Computed values

Crystal, Symmetry, Theory, Highest long-lived on-site d-electron moment in the paramagnetic (PM) phase [Bohr magnetons], Largest instantaneous d-shell magnetic moment [Bohr magnetons]
CoPS, Pmn2_1, PBEsol+DMFT, 0.024, 1.285